First-principles data

| Crystal | Space group | Case | Theory | Remark | Result |
|---|---|---|---|---|---|
| rhombohedral Rh₂CuN₂Cl₂ | R3m | neutral Rh-on-Cu antisite defect (3-fold site), 28 atoms per supercell | DFT (PBE) | - | DOS near EF (about ±0.4 eV) 0.466 states/eV per atom |
| β-TiCl3 | P63/mcm | - | PBE+D3(BJ) | doubtful | DOS near EF (about ±0.4 eV) 0.493 states/eV per atom; spin polarization P close to the Fermi level 15.19 % |
| monoclinic ordered Hf₀.₂Zr₀.₄Ti₀.₄N | Cm | - | r²SCAN+D3(BJ)-ATM | - | DOS near EF (about ±0.4 eV) 0.366 states/eV per atom |
| orthorhombic ordered TaW₀.₅Mo₀.₅Si₄ | Cmm2 | Nb dopant on a Ta site (site 1 of 2), 16.7% Nb doping | r²SCAN+rVV10 | - | DOS near EF (about ±0.4 eV) 0.227 states/eV per atom |
| NbRu2Al | P4/mmm | - | DFT-LDA | - | DOS near EF (about ±0.4 eV) 0.323 states/eV per atom |
| tetragonal NiLaBN | P4/nmm | neutral B-on-Ni antisite defect, 32 atoms per supercell | r2SCAN meta-GGA | - | DOS near EF (about ±0.4 eV) 0.340 states/eV per atom |
| NiIr3 | Pm-3m | - | DFT (PBEsol) | - | DOS near EF (about ±0.4 eV) 1.407 states/eV per atom; spin polarization P close to the Fermi level -3.09 %; GH 170.1 GPa; polycrystalline Young's modulus (Hill) 437.1 GPa; frequency of the highest optical mode at Γ in the computed cell 209.4 1/cm; largest atomic spin magnetic moment 0.617 μ_B |
| orthorhombic NiPtTi₂Si₂ | Pmn2₁ | neutral Pt vacancy, 24 atoms per supercell | r²SCAN+SOC | - | DOS near EF (about ±0.4 eV) 0.533 states/eV per atom |